Task: estimate the HSE06//r²SCAN+rVV10 result for the removal of one surface atom as NH3(g) on AlN(0001), with OH on three in four of the top Al atoms and H2O on the rest, after adsorbing 8.0 HCl per nm² (1.00 nm² cell) (remark: not checked against measurements; a rebuilt layer, which a real surface needn't reach; an upper bound; the polar slab has an unscreened field; the starting surface has a lower form).
Answer: energy cost of removal at the easiest site found, with any ligands abstracted from the surface 1.06 eV

Task: estimate the r²SCAN+rVV10 result for an individual Mg atom on the (211) surface of Mo (remark: the program warned about an electronic state; the slab's magnetism may be an artefact).
Answer: dTS(ad–Mo), shortest, lowest-barrier hop 2.83 angstrom, transition-state height above the clean surface's topmost atom, for the lowest-barrier hop 1.63 angstrom, Bader charge at the saddle point for the most favorable hop 1.13 e and abs(ms) of the adatom from Hirshfeld partitioning, saddle point of the lowest-barrier hop 0.04 μ_B

Task: estimate the PBEsol on HSE06 geometries result for gold on the gallium site in zinc blende GaP [F-43m] (charge +1, spin 3/2, about Td symmetry, nucleus: P with 3 Ga at 2.36 to 2.37 Å and 1 Au at 2.42 Å, 2.42 Å from the atom with the most spin, mean of 4 alike) (remark: the ground state is unsure; a mean over unlike nuclei or directions; not a gapped ground state in this method; the isotropic part lacks core polarization; in a test radical the isotropic part was over 25% off the all-electron value).
Answer: A_iso(³¹P) 38.7 MHz and axial hyperfine parameter b of phosphorus-31 (with A∥ = a + 2b) 22.6 MHz

Q: What does r²SCAN+rVV10//rev-vdW-DF2 give for Si2H6* scission to SiH3SiH2* + H* on Si-terminated PtSi (011) (axis convention b < a < c) precovered by 5.1 F nm⁻² (A = 1.58 nm²) (remark: the same calculation in rev-vdW-DF2 missed its lab check on clean surfaces' barriers; it binds differently on the clean surface)?
A: The ETS(covered) − ETS(clean), both relative to the gas phase is 0.08 eV.